Simulation summary

[PBEsol] BaHfV2O8 (P-3m1), W substituting for V, 1 in 6 (remark: doubtful: the moment doesn't fit the electron count, so bands are partly filled on this k-mesh): net spin magnetization integrated over the cell = 0.560 μ_B, largest on-site spin moment = 0.080 μ_B
[HSE06] Fr2Se, film with its surfaces parallel to the (110) planes, ≈15-Å-thick layer: calculated electronic band gap = 1.9 eV
[HSE06] MoP3TaW (Pmm2), neutral Ta vacancy (V_Ta) (site 1 of 2), 48-atom host supercell: density of states within about 0.4 eV of the Fermi energy = 0.284 states/eV per atom
[PBEsol] Zr4TiIn5 (P4/mmm): elastic modulus C33 = 147.2 GPa, elastic modulus C44 = 87.18 GPa, Hill-averaged Poisson ratio = 0.282, longitudinal wave velocity of the polycrystalline aggregate = 4.720 km s⁻¹, transverse acoustic velocity vT in polycrystalline form = 2.601 km s⁻¹, ΘD (elastic) = 314.4 K
[HSE06] Y3Rh2NiIn3 (P-62m), (10-10) surface, 19.3 Å film: vacuum work function = 3.2 eV
[HSEsol] Bi2SSeI2 (Pm): calculated smallest direct gap = 2.235 eV, hole conductivity effective mass (directional harmonic mean) = 1.357 m_e
[r2SCAN] HSSc (P-6m2): formation enthalpy = -1.6 eV atom⁻¹
[LDA] MgO6Zn5(100) (C2/m), film 12.8 angstroms in thickness (remark: doubtful: it includes the strain energy of another functional's geometry): surface energy per unit area = 1.0 J m⁻²